Compound	Space group	Method	Remark	E_f [eV atom⁻¹]	measured
Ni3Cu3Sn2	R3m	revTPSS	doubtful: it includes the strain energy of another functional's geometry	-0.11	-
In2GaAs2Sb	Imm2	r²SCAN	-	-0.34	-
TmNiSb	F-43m	PET-OMat-S (machine-learned potential)	-	-0.89	-
trigonal Be1 Cd3 S2 Se2	P3m1	PBE	-	-0.61	-
orthorhombic Co1 Ge1 Ni1 Si1	Pmm2	SevenNet-l3i5 (machine-learned potential)	-	-0.31	-
monoclinic Ge3 S5 Sn2	C2/m	rSCAN	doubtful: it includes the strain energy of another functional's geometry	-0.25	-
trigonal Se1 Te2 Zn3	P3m1	PBE	-	-0.52	-
monoclinic B3 N8 V3	Pm	LDA	doubtful: it includes the strain energy of another functional's geometry	-1.07	-
monoclinic Be1 Cd4 Se8 Zn3	Pm	LDA	-	-0.58	-
cubic Cu3 Li1 O2	Pn-3m	r²SCAN+rVV10	doubtful: it includes the strain energy of another functional's geometry	-0.47	-
tetragonal Hf5 Mn1 Sb2	I4/mcm	PBE	-	-0.41	-
monoclinic Na2 Nb1 O6 Ta1	Pm	PBEsol	-	-2.65	-
TiNbGe2	R-3m	r²SCAN	doubtful: it includes the strain energy of another functional's geometry	-0.37	-
tetragonal Ba2 La1 O6 Ta1	P4/mmm	PBE	doubtful: it includes the strain energy of another functional's geometry	-2.81	-
RbO	Fm-3m	LDA	-	-0.64	Rb2O2 (Immm): formation enthalpy = -472 kJ/mol (298 K)
orthorhombic C2 Ge2 Pb1 Si3	Cmm2	SCAN	doubtful: it includes the strain energy of another functional's geometry	0.45	-
orthorhombic Al1 N4 Sc1 Y2	Pmm2	PET-OMat-S (machine-learned potential)	-	-1.49	-
hexagonal Bi1 Ca1 In2 P1	P6₃mc	SevenNet-0 (machine-learned potential)	-	-0.39	-
monoclinic Ge4 S1 Se2 Te1	Pm	rev-vdW-DF2	-	-0.22	-
orthorhombic Fe1 Se4 Ta1	Cmmm	PET-OMat-S (machine-learned potential)	not the ground state	-0.36	-
tetragonal Ba2 O6 Pb1 Ti1	P4/mmm	MACE-MPA-0 (machine-learned potential)	-	-2.50	-
trigonal Ge3 Mg1 O6 Zn2	P3m1	r²SCAN	-	-1.31	-
monoclinic Ge1 O8 Ti3	Cm	MACE-MPA-0+D3(BJ) (machine-learned potential)	-	-2.86	-
hexagonal Se2 Sn1 Zn1	P-6m2	r²SCAN	doubtful: it includes the strain energy of another functional's geometry	-0.46	-